OFR2 predicts that orthorhombic Zr2WMoS8 (Pmm2, #25) has a density of states within about 0.4 eV of the Fermi level of 0.554 states/eV per atom.
r2SCAN+SOC predicts that a neutral platinum-on-hafnium antisite in tetragonal HfPt5Al (P4/mmm, #123) (28-atom cell) has a density of states within about 0.4 eV of the Fermi level of 0.520 states/eV per atom.
r2SCAN meta-GGA predicts that substitutional zinc on the nickel site (site 1 of 6) in trigonal Co5Pt3Ni6 (P3m1, #156) (5.56% Zn) has a density of states within about 0.4 eV of the Fermi level of 0.975 states/eV per atom, a spin polarisation near the Fermi level of -68.00 %, a net spin moment of the cell of 42.32 μB and a largest spin moment on one atom of 2.028 μB.
HSE06 hybrid DFT gives a neutral Ge vacancy (site 3 of 3) in SnGe (P-1) (24-atom cell) a density of states within about 0.4 eV of the Fermi level of 0.141 states/eV per atom.
DFT-LDA gives a neutral Bi-on-Te antisite in La3Bi2Te (P-3m1) (24-atom cell) a density of states within about 0.4 eV of the Fermi level of 0.379 states/eV per atom.
GGA-PBEsol predicts that substitutional zinc on the gallium site (next to 8 Ga and 1 Ge) in monoclinic Ga8Ge (C2/m, #12) (1 in 24) has a density of states within about 0.4 eV of the Fermi level of 0.405 states/eV per atom.
r2SCAN meta-GGA predicts that Nb3MoIr6Co6 (Imm2) has a density of states within about 0.4 eV of the Fermi level of 0.765 states/eV per atom, a spin polarisation near the Fermi level of -31.81 %, a largest spin moment on one atom of 1.394 μB and an energy of mixing from Mo2Ir3Co3 and Nb2Ir3Co3 in the P-6m2 structure of 4.238 meV/atom.
HSE06 hybrid DFT predicts that a neutral missing vanadium atom (14-fold site) in tetragonal V6Ga2C (I4/mmm, #139) (36-atom cell) (remark: doubtful: the average over energy may be far from the value at the Fermi level itself, and can even change the other way) has a density of states within about 0.4 eV of the Fermi level of 0.497 states/eV per atom.
HSE06 hybrid DFT predicts that a neutral vanadium-on-niobium antisite (site 2 of 2) in monoclinic VNbO4 (Cm, #8) (36-atom cell) has a density of states within about 0.4 eV of the Fermi level of 0.034 states/eV per atom, a spin polarisation near the Fermi level of 88.23 %, a net spin moment of the cell of 12 μB and a largest spin moment on one atom of 1.539 μB.
r2SCAN meta-GGA predicts that substitutional tin on the niobium site in trigonal Nb2C (niobium hemicarbide) (P-3m1, #164) (1 in 18) has a density of states within about 0.4 eV of the Fermi level of 0.382 states/eV per atom.
GGA-PBEsol gives substitutional gallium on the silicon site in tetragonal HfRu2Si2 (I4/mmm, #139) (1 in 10) a density of states within about 0.4 eV of the Fermi level of 0.429 states/eV per atom.
GGA-PBEsol gives trigonal MgZr6Bi2 (P31m, #157) a density of states within about 0.4 eV of the Fermi level of 0.826 states/eV per atom.
HSE06 hybrid DFT gives substitutional tin on the magnesium site in rhombohedral Sr2MgZn (R3m, #160) (1 in 7) a density of states within about 0.4 eV of the Fermi level of 0.736 states/eV per atom.
r2SCAN meta-GGA gives a neutral arsenic-on-tantalum antisite in orthorhombic Ba2TaAs3 (Cmcm, #63) (24-atom cell) a density of states within about 0.4 eV of the Fermi level of 0.230 states/eV per atom.
GGA-PBEsol gives orthorhombic AgSnCrSe3 (Cmcm, #63) a density of states within about 0.4 eV of the Fermi level of 0.292 states/eV per atom, a shear modulus (Hill average) of 15.21 GPa, a Young's modulus (Hill average) of 40.88 GPa, a largest spin moment on one atom of 2.897 μB, a Poisson's ratio (Hill average) of 0.344 and a longitudinal speed of sound in a polycrystal of 3.187 km/s.
MS0 predicts that Zr2PbO2 (I4/mmm) has a density of states within about 0.4 eV of the Fermi level of 0.424 states/eV per atom.
HSEsol predicts that a neutral copper-on-magnesium antisite in hexagonal SrMgCu2 (P6_3/mmc, #194) (32-atom cell) has a density of states within about 0.4 eV of the Fermi level of 0.395 states/eV per atom.
DFT-LDA gives substitutional tin on the aluminum site in rhombohedral Sc3Zn8Al (R3m, #160) (1 in 4) a density of states within about 0.4 eV of the Fermi level of 0.711 states/eV per atom.
HSE06 hybrid DFT predicts that substitutional lithium on the silver site in tetragonal Ti2Ag (I4/mmm, #139) (1 in 9) has a density of states within about 0.4 eV of the Fermi level of 0.466 states/eV per atom.
GGA-PBEsol predicts that a sheet of MoVS4 has a density of states within about 0.4 eV of the Fermi level of 0.540 states/eV per atom.
rev-vdW-DF2 gives orthorhombic Ti3VC3 (Cmcm, #63) a density of states within about 0.4 eV of the Fermi level of 0.460 states/eV per atom.
r2SCAN+SOC predicts that tetragonal MgRh4In3 (I4/mmm, #139) has a density of states within about 0.4 eV of the Fermi level of 0.244 states/eV per atom.
GGA-PBEsol gives substitutional indium on the antimony site in cubic Y4Sb3 (I-43d, #220) (1 in 12) a density of states within about 0.4 eV of the Fermi level of 0.845 states/eV per atom.
r2SCAN+rVV10 predicts that hexagonal SrCo2Al9 (P6/mmm, #191) has a density of states within about 0.4 eV of the Fermi level of 0.174 states/eV per atom.